SevenNet-0 (machine-learned potential) gives ordered GeS$_{0.25}$Te$_{0.75}$ in R3m a polycrystalline shear modulus in the Voigt-Reuss-Hill approximation of 11.26 GPa, a VRH-averaged elastic modulus E of 28.82 GPa, a C$_{11}$ of 64.45 GPa, a C$_{12}$ of 21.93 GPa, a C$_{13}$ of 17.83 GPa and a C$_{33}$ of 15.10 GPa.
DFT-r2SCAN gives FrAuCu2S2 in C2/m a polycrystalline shear modulus in the Voigt-Reuss-Hill approximation of 7.48 GPa, a VRH-averaged elastic modulus E of 19.46 GPa, a Poisson's ratio (Voigt–Reuss–Hill average) of 0.301, a speed of sound (longitudinal, polycrystalline) of 2.128 km/s and an aggregate shear-wave velocity V$_S$ of 1.135 km/s.
DFT-HSE06 predicts that Li$_2$SiTe$_3$ in Imm2 (remark: doubtful: the cell is unstable against strain in DFT) has a polycrystalline shear modulus in the Voigt-Reuss-Hill approximation of 8.92 GPa, a VRH-averaged elastic modulus E of 23.96 GPa, a Poisson's ratio (Voigt–Reuss–Hill average) of 0.343, a speed of sound (longitudinal, polycrystalline) of 3.050 km/s, an aggregate shear-wave velocity V$_S$ of 1.491 km/s and a θ$_D$ from elastic constants of 161.7 K.
PET-OMat-S (machine-learned potential) predicts that Ga$_6$AlN$_2$As$_5$ in Cm has a polycrystalline shear modulus in the Voigt-Reuss-Hill approximation of 43.81 GPa, a VRH-averaged elastic modulus E of 110.1 GPa, a Poisson's ratio (Voigt–Reuss–Hill average) of 0.256, a speed of sound (longitudinal, polycrystalline) of 5.106 km/s, an aggregate shear-wave velocity V$_S$ of 2.923 km/s and a θ$_D$ from elastic constants of 358.5 K.
PET-OMat-S (machine-learned potential) predicts that Ti$_3$Sn in Pm$\bar{3}$m has a polycrystalline shear modulus in the Voigt-Reuss-Hill approximation of 26.34 GPa, a VRH-averaged elastic modulus E of 72.31 GPa, a C$_{11}$ of 101.7 GPa, a C$_{12}$ of 90.90 GPa, a C$_{44}$ of 64.16 GPa and a Poisson's ratio (Voigt–Reuss–Hill average) of 0.372.
PET-OMat-S (machine-learned potential) gives Al$_5$Ag in Pmma a polycrystalline shear modulus in the Voigt-Reuss-Hill approximation of 22.11 GPa, a VRH-averaged elastic modulus E of 60.40 GPa, a Poisson's ratio (Voigt–Reuss–Hill average) of 0.366, a speed of sound (longitudinal, polycrystalline) of 5.144 km/s, an aggregate shear-wave velocity V$_S$ of 2.366 km/s and a θ$_D$ from elastic constants of 308.6 K.
SevenNet-0 (machine-learned potential) gives La$_2$YIn$_3$Se$_6$ in C2/m a polycrystalline shear modulus in the Voigt-Reuss-Hill approximation of 14.55 GPa, a VRH-averaged elastic modulus E of 37.87 GPa, a Poisson's ratio (Voigt–Reuss–Hill average) of 0.301, a speed of sound (longitudinal, polycrystalline) of 3.096 km/s, an aggregate shear-wave velocity V$_S$ of 1.651 km/s and a θ$_D$ from elastic constants of 175.3 K.
PET-MAD-S 1.6 (machine-learned potential) predicts that BeK$_2$SiTeSe$_3$ in P1 has a polycrystalline shear modulus in the Voigt-Reuss-Hill approximation of 15.53 GPa, a VRH-averaged elastic modulus E of 39.75 GPa, a Poisson's ratio (Voigt–Reuss–Hill average) of 0.280, a speed of sound (longitudinal, polycrystalline) of 3.765 km/s, an aggregate shear-wave velocity V$_S$ of 2.082 km/s and a θ$_D$ from elastic constants of 228.0 K.
PET-OMAD-S (machine-learned potential) predicts that Sn$_3$VN in C2/m has a polycrystalline shear modulus in the Voigt-Reuss-Hill approximation of 18.78 GPa, a VRH-averaged elastic modulus E of 51.49 GPa, a Poisson's ratio (Voigt–Reuss–Hill average) of 0.371, a speed of sound (longitudinal, polycrystalline) of 3.681 km/s, an aggregate shear-wave velocity V$_S$ of 1.668 km/s and a θ$_D$ from elastic constants of 203.9 K.
PET-MAD-S 1.6 (machine-learned potential) gives In3Ga2PSb4 in Imm2 a polycrystalline shear modulus in the Voigt-Reuss-Hill approximation of 25.13 GPa, a VRH-averaged elastic modulus E of 64.30 GPa, a Poisson's ratio (Voigt–Reuss–Hill average) of 0.279, a calculated Vickers hardness (empirical relation) of 3.795 GPa, a speed of sound (longitudinal, polycrystalline) of 3.878 km/s and an aggregate shear-wave velocity V$_S$ of 2.147 km/s.
PET-OMat-S (machine-learned potential) gives Ru$_4$IrNi in P3m1 a polycrystalline shear modulus in the Voigt-Reuss-Hill approximation of 143.5 GPa, a VRH-averaged elastic modulus E of 368.0 GPa, a C$_{11}$ of 499.3 GPa, a C$_{12}$ of 177.8 GPa, a C$_{13}$ of 166.6 GPa and a C$_{33}$ of 512.0 GPa.
DFT-r2SCAN gives VWO$_4$ in Pmn2$_1$ (remark: doubtful) a polycrystalline shear modulus in the Voigt-Reuss-Hill approximation of 56.16 GPa, a VRH-averaged elastic modulus E of 145.5 GPa, a Poisson's ratio (Voigt–Reuss–Hill average) of 0.295, a speed of sound (longitudinal, polycrystalline) of 5.173 km/s, an aggregate shear-wave velocity V$_S$ of 2.790 km/s and a θ$_D$ from elastic constants of 411.2 K.
PET-OMat-S (machine-learned potential) predicts that La2Rh4FeSb3 in P-4m2 (on the lattice of La2Rh4FeAs3) has a polycrystalline shear modulus in the Voigt-Reuss-Hill approximation of 50.89 GPa, a VRH-averaged elastic modulus E of 140.9 GPa, a C$_{11}$ of 253.0 GPa, a C$_{12}$ of 151.9 GPa, a C$_{13}$ of 191.8 GPa and a C$_{33}$ of 280.4 GPa.
PET-OMat-S (machine-learned potential) gives TaCo$_6$Ti$_5$ in Cmmm a polycrystalline shear modulus in the Voigt-Reuss-Hill approximation of 60.28 GPa, a VRH-averaged elastic modulus E of 160.7 GPa, a Poisson's ratio (Voigt–Reuss–Hill average) of 0.333, a speed of sound (longitudinal, polycrystalline) of 5.518 km/s, an aggregate shear-wave velocity V$_S$ of 2.759 km/s and a θ$_D$ from elastic constants of 386.8 K.
PET-OMat-S (machine-learned potential) predicts that VW2 in P21/m has a polycrystalline shear modulus in the Voigt-Reuss-Hill approximation of 94.68 GPa, a VRH-averaged elastic modulus E of 252.7 GPa, a Poisson's ratio (Voigt–Reuss–Hill average) of 0.335, a speed of sound (longitudinal, polycrystalline) of 5.014 km/s, an aggregate shear-wave velocity V$_S$ of 2.500 km/s and a θ$_D$ from elastic constants of 336.4 K.
PET-MAD-S 1.6 (machine-learned potential) gives In$_4$AlP$_2$Sb$_3$ in Imm2 (with the lattice vectors of In$_4$AlAs$_2$Sb$_3$) a polycrystalline shear modulus in the Voigt-Reuss-Hill approximation of 25.62 GPa, a VRH-averaged elastic modulus E of 64.47 GPa, a Poisson's ratio (Voigt–Reuss–Hill average) of 0.258, a speed of sound (longitudinal, polycrystalline) of 4.009 km/s, an aggregate shear-wave velocity V$_S$ of 2.289 km/s and a θ$_D$ from elastic constants of 241.0 K.